First-principles data

Pb on the Hf site (PbHf) in monoclinic hafnium(IV) oxide (net magnetization 1 μB (q = -1), 0 μB (q = -2)) was studied in DD-r²SCAN (remark: one charge is never the lowest (negative U); such values missed their lab check), where its Franck–Condon energy EFC in final charge state -1, from the ground-state geometry of initial charge state -2 equals 1.06 eV, its mean number of phonons emitted (Huang–Rhys factor) on relaxing in charge state -1 from the charge -2 geometry equals 20, its effective mode energy in charge state -1, one-dimensional -1/-2 configuration coordinate equals 48 meV, its Franck–Condon energy EFC in final charge state -2, from the ground-state geometry of initial charge state -1 equals 1.11 eV, its mean number of phonons emitted (Huang–Rhys factor) on relaxing in charge state -2 from the charge -1 geometry equals 21 and its effective mode energy in charge state -2, one-dimensional -1/-2 configuration coordinate equals 46 meV.

As on Si's site next to a vacancy of O in alpha-quartz SiO2 [P3221] (net spin 1 μB at charge 0 and 0 μB at charge -1) was studied in HISS (remark: such values missed their lab check), where its Franck–Condon energy EFC in final charge state 0, from the ground-state geometry of initial charge state -1 equals 1.71 eV, its mean number of phonons emitted (Huang–Rhys factor) on relaxing in charge state 0 from the charge -1 geometry equals 65, its effective mode energy in charge state 0, one-dimensional 0/-1 configuration coordinate equals 22 meV, its Franck–Condon energy EFC in final charge state -1, from the ground-state geometry of initial charge state 0 equals 1.75 eV, its mean number of phonons emitted (Huang–Rhys factor) on relaxing in charge state -1 from the charge 0 geometry equals 62 and its effective mode energy in charge state -1, one-dimensional 0/-1 configuration coordinate equals 24 meV.

Cr on the Si site (CrSi) in β-trisilicon tetranitride (net magnetization 1 μB (q = +1), 2 μB (q = 0)) was studied in HSE06 hybrid DFT (remark: such values missed their lab check), where its Franck–Condon energy EFC in final charge state +1, from the ground-state geometry of initial charge state 0 equals 0.64 eV, its mean number of phonons emitted (Huang–Rhys factor) on relaxing in charge state +1 from the charge 0 geometry equals 7.5, its effective mode energy in charge state +1, one-dimensional +1/0 configuration coordinate equals 74 meV, its Franck–Condon energy EFC in final charge state 0, from the ground-state geometry of initial charge state +1 equals 0.70 eV, its mean number of phonons emitted (Huang–Rhys factor) on relaxing in charge state 0 from the charge +1 geometry equals 8.1 and its effective mode energy in charge state 0, one-dimensional +1/0 configuration coordinate equals 76 meV.